Computed values

intermetallic TiCoGa₅ in #123 / r²SCAN / phonon-limited resistivity at 300 K: 19.0 μΩ cm
LaMg2AuSn in I4mm / PBEsol + SOC / phonon-limited resistivity at 300 K: 34.0 μΩ cm
intermetallic Ni₂ZnAl in #123 / r²SCAN / phonon-limited resistivity at 300 K: 7.9 μΩ cm
ScZrBi in P4/nmm / r²SCAN / phonon-limited resistivity at 300 K: 53.0 μΩ cm
L21 Ni₂MgSb / r²SCAN / phonon-limited resistivity at 300 K: 19.0 μΩ cm
YMnSi (yttrium manganese silicide) in #62 / GGA-PBEsol / phonon-limited resistivity at 300 K: 170.0 μΩ cm
HfVSi in P4/nmm / r²SCAN / phonon-limited resistivity at 300 K: 15.0 μΩ cm
intermetallic Lu₃NiGa₅ in #189 / r²SCAN / phonon-limited resistivity at 300 K: 28.0 μΩ cm
Cr3Si-type PtMo₃ / PBEsol + SOC / phonon-limited resistivity at 300 K: 67.0 μΩ cm
intermetallic YNiAl in #189 / r²SCAN / phonon-limited resistivity at 300 K: 39.0 μΩ cm
intermetallic BaPdSn₃ in #107 / r²SCAN / phonon-limited resistivity at 300 K: 20.0 μΩ cm
Zr₆RuTe₂ (zirconium ruthenium telluride) in #189 / r²SCAN / phonon-limited resistivity at 300 K: 63.0 μΩ cm
intermetallic CaMg₂ in #194 / r²SCAN / phonon-limited resistivity at 300 K: 12.0 μΩ cm
intermetallic Hf₂V₃Ni in #166 / PBEsol + SOC / phonon-limited resistivity at 300 K: 66.0 μΩ cm
Cu6Zn in R-3 / r²SCAN / phonon-limited resistivity at 300 K: 2.3 μΩ cm
A15 BiNb₃ / PBEsol + SOC / phonon-limited resistivity at 300 K: 88.0 μΩ cm
Mg₂PtSi (magnesium platinum silicide) in #194 / PBEsol + SOC / phonon-limited resistivity at 300 K: 15.0 μΩ cm
PtSnSi in R-3m / PBEsol + SOC / phonon-limited resistivity at 300 K: 19.0 μΩ cm
YV₆Ge₆ (yttrium vanadium germanide) in #191 / r²SCAN / phonon-limited resistivity at 300 K: 35.0 μΩ cm
intermetallic AgZnAl₂ in #166 / r²SCAN / phonon-limited resistivity at 300 K: 7.9 μΩ cm
WCo7 in P-6m2 / GGA-PBEsol / phonon-limited resistivity at 300 K: 27.0 μΩ cm
intermetallic Ta₂Nb₃Mo₂ in #166 / PBEsol + SOC / phonon-limited resistivity at 300 K: 15.0 μΩ cm
intermetallic WRu₃ in #194 / PBEsol + SOC / phonon-limited resistivity at 300 K: 26.0 μΩ cm
intermetallic BaCuSn₂ in #63 / r²SCAN / phonon-limited resistivity at 300 K: 32.0 μΩ cm
intermetallic Y₂Pt₂In in #127 / PBEsol + SOC / phonon-limited resistivity at 300 K: 47.0 μΩ cm
Pr3Zn11 in Immm / r²SCAN / phonon-limited resistivity at 300 K: 66.0 μΩ cm
B11 AuTi / PBEsol + SOC / phonon-limited resistivity at 300 K: 18.0 μΩ cm
La2IrPt3Al4 in P-4m2 / PBEsol + SOC / phonon-limited resistivity at 300 K: 53.0 μΩ cm
intermetallic Ba₂Ga₇Sn in #115 / PBEsol + SOC / phonon-limited resistivity at 300 K: 19.0 μΩ cm
Nb₅Cu₄Si₄ (niobium copper silicide) in #87 / r²SCAN / phonon-limited resistivity at 300 K: 36.0 μΩ cm
intermetallic GdAl₃ in #166 / GGA-PBEsol / phonon-limited resistivity at 300 K: 21.0 μΩ cm
LaIr2Si2 in P4/nmm / PBEsol + SOC / phonon-limited resistivity at 300 K: 43.0 μΩ cm